| crystal | symmetry | system | theory | excess relaxation volume of the pair over the two separated defects combined [Å3] | largest shift in position of any host atom [Å] | net Bader charge of aluminum [e] | closest Al-Cu contact [Å] | off-center displacement of Al [Å] | net Bader charge of sulfur [e] |
|---|---|---|---|---|---|---|---|---|---|
| copper | Fm3̄m | pair of substitutional Al and S atoms on the Cu sublattice, supercell of 108 sites, pair distance 2.83 Å, ideal sites 2.53 Å apart, 4 shared host neighbours | r2SCAN meta-GGA | 0.7 | 0.08 | 1.69 | 2.51 | 0.06 | -0.80 |